[r2SCAN+rVV10//rev-vdW-DF2] dissociation of adsorbed Ni(CH2CHCH2)2 into adsorbed Ni(CH2CHCH2) and CH2CHCH2 on the Al/Ni-terminated NiAl(110) surface bearing 5.3 C2H5 per nm², slab area 0.94 × 10⁻¹⁴ cm² per cell (remark: the same calculation in rev-vdW-DF2 missed its lab check on clean surfaces' barriers; the layer has a lower arrangement that the search missed; the layer rearranges into a higher form than its reference, and a lower one may exist; it binds differently on the clean surface): change in transition-state energy from the clean surface, with both energies relative to the gas = 1.93 eV
[optB88-vdW//rev-vdW-DF2] MoBr4* → MoBr3* + Br* on Mo(110) already carrying 10.7 × 10¹⁴ H adatoms/cm², slab area 1.12 × 10⁻¹⁴ cm² per cell (remark: the same calculation in rev-vdW-DF2 missed its lab check on clean surfaces' barriers; the clean surface's value is doubtful): change in transition-state energy from the clean surface, with both energies relative to the gas = 2.02 eV